* W3Se2Te4 (space group P-6m2), Br substituting for Se, 1 in 8: HSE06 calculated gap between filled and empty levels 0.000 eV
* wurtzite zinc monoselenide (space group P6₃mc), Fe replacing Zn (Fe_Zn), 25% Fe: MGGAC (remark: doubtful: the run may have ended in a false, metastable or unconverged electronic or spin state) calculated gap between filled and empty levels 0.000 eV
* triclinic La₂W₂O₉, Na replacing La (Na_La) (site 1 of 2), 1 in 4: DSH calculated gap between filled and empty levels 3.983 eV, net spin moment of the cell 0.000 μB, largest spin moment on one atom 0.856 μB
* monoclinic LaGaSbBi (space group P2₁), P replacing Bi (P_Bi), 1 in 8: HSE06 calculated gap between filled and empty levels 0.000 eV
* tetragonal AgZn₂GaO₄ (space group I4̄2m): optB88-vdW calculated gap between filled and empty levels 0.148 eV
* triclinic Ge₁₁Si (space group P1), neutral vacant Ge site (Va_Ge) (site 2 of 6), 36-atom cell: r²SCAN (remark: doubtful: the moment doesn't fit the electron count, so bands are partly filled on this k-mesh) calculated gap between filled and empty levels 0.000 eV
* VMoO5 (space group P4/n), Fe substituting for V, 1 in 4: revPBE0 calculated gap between filled and empty levels 2.449 eV, net spin moment of the cell 7 μB, largest spin moment on one atom 3.886 μB
* tetragonal ScGeNbO₆ (space group P4₂nm), neutral vacant Ge site (Va_Ge), 36-atom cell: DD-RSH-CAM calculated gap between filled and empty levels 3.071 eV, net spin moment of the cell 4 μB, largest spin moment on one atom 0.868 μB
* monoclinic Sc₇AlN₈ (space group P2/m), As replacing N (As_N) (site 3 of 4), 1 in 16: PBEsol calculated gap between filled and empty levels 0.000 eV
* ilmenite-type MgGeO3 (space group R-3), Ru substituting for Ge, 1 in 8: DD-r2SCANH calculated gap between filled and empty levels 3.859 eV, net spin moment of the cell 2 μB, largest spin moment on one atom 1.682 μB
* MgCoCuO4 (space group Imma): AM05 calculated gap between filled and empty levels 0.000 eV
* rhombohedral TlGaF₆ (space group R3̄), Si replacing Ga (Si_Ga), 1 in 4: DD-PBE0 calculated gap between filled and empty levels 0.000 eV